Calculated properties

We ran GGA-PBE on geversite (PtSb2) and found that its mean density of states in a window of roughly ±0.4 eV centred on E_F is 0.199 states/eV per atom.

We ran GGA-PBEsol on ZrTi2TaSi8 [Pmm2, no. 25] and found that its bulk modulus K is 147 GPa.

When the (100) surface of ordered Sn0.5Si0.5O2 [Pmn21, no. 31] (5.9 Å thick film) is calculated with PET-OMAD-S+D3(BJ) (machine-learned potential), the E_surf is 1.36 J/m2.

We ran MEAM (force field) on the (100) surface of NiAl5 [C2/m, no. 12] (20.0 Å thick film) and found that its E_surf is 0.65 J/m2.

When a (110)-oriented slab of InSb (ca. 9 Å thick, outermost antimony exchanged for nitrogen) is calculated with r²SCAN, the vacuum work function is 4.74 eV.

When a neutral P vacancy in CaZn2P2 [P-1] (under +1.5% of biaxial strain in the (10-10) plane, 30-atom cell) is calculated with GGA-PBEsol, the mean outward NN displacement Δr around the defect is -0.148 Å and the max. displacement of host atoms is 0.295 Å.

We ran HSE on rock-salt PbTe [Fm-3m] and found that its calculated minimum vertical band gap is 1.011 eV. When PbTe (Fm-3m) is measured, the smallest direct gap is 0.32 eV (rocksalt, 300 K, direct).

When the (100) surface of ThGaSi [I-4m2, no. 119] (4.2 Å thick film) is calculated with GGA-PBEsol, the calculated energy band gap is 0.00 eV.